Computed values

r²SCAN predicts that BiB2O4(OH) (P31) has an energy above hull of 5 meV/atom, a cohesive energy of 5.47 eV/atom, a density of 6.00 g/cm³ and a formation energy with spin-orbit coupling of -1.948 eV/atom.

HSE06 predicts that C6H17Cl2N3O5Pt (P-1) has a computed band gap of 4.05 eV.

r²SCAN predicts that the 121Sb Mössbauer resonance in double perovskite Ca2FeSbO6 has an isomer shift against InSb (Sb) of 8.05 mm/s.

r²SCAN predicts that BaSrGa4 (P6/mmm) has a formation energy of -0.59 eV per atom.

r2SCAN+rVV10 predicts that La3SbAsN (P21/m) has an electrons per atom (filled shells, N 2p) of 3.8 and a band centre from the valence band top (filled shells, N 2p) of -2.11 eV.

r²SCAN gives Chevrel phase HoMo6S8 a permittivity at 633 nm (ε1) of 22 and a permittivity at 633 nm (ε2) of 13.

r²SCAN gives Ag7Te3S (Cm) a computed band gap with spin-orbit coupling of 0.00 eV.

r2SCAN+rVV10 predicts that K3CeY3Se8 (R-3m) has a field gradient Vzz (Y) of 1.25 ×10²¹ V/m² and a field gradient's asymmetry (Y) of 0.28.

r²SCAN gives TiRuO4 (Cmmm) a largest spin moment within a sphere of 1.05 μB.

r²SCAN predicts that Pb2TiO4 (Pnma) has a field gradient Vzz (Ti) of -5.16 ×10²¹ V/m², a field gradient's asymmetry (Ti) of 0.29, a quadrupole coupling size (Ti) of 30.8 MHz and a highest NQR line (Ti) of 6.54 MHz.

r²SCAN predicts that barium platinate (P63mc) has a computed least direct gap slope with log volume of -1.12 eV and a hydrostatic bulk modulus of 68.5 GPa.

r2SCAN+rVV10 gives C2H10CeCl3O3 (P-1) a site moments (Ce) of 0.96 μB.

r²SCAN predicts that PdPtSn (P63/mmc) has a unscreened plasma energy of free electrons of 6.75 eV, a least unscreened plasma energy over polarisations of 5.56 eV, a lowest plasmon of 15.93 eV, a plasmonic quality −ε1/ε2 at 633 nm of 0.37, a sunlight absorbed by an opaque piece of 37 % and a daylight through a 10 nm film of 34 %.

r²SCAN gives copper(I) gallium oxide (I-42d) a states at the Fermi level per eV per atom of its element (Cu 3d) of 0.57, a states at the Fermi level per eV per atom of its element (Ga 4s) of 0.005, a states at the Fermi level per eV per atom of its element (Ga 4p) of 0.008 and a states at the Fermi level per eV per atom of its element (O 2p) of 0.055.

r2SCAN+rVV10 predicts that BaUTe6 (P21/c) has a field gradient Vzz (Ba) of 6.29 ×10²¹ V/m², a field gradient's asymmetry (Ba) of 0.58, a quadrupole coupling size (Ba) of 35.9 MHz and a highest NQR line (Ba) of 18.9 MHz.

r²SCAN predicts that CrMnFeAs (F-43m) has a site moments (Cr) of -2.76 μB, a site moments (Mn) of 3.38 μB, a site moments (Fe) of 1.50 μB and a site moments (As) of 0.08 μB.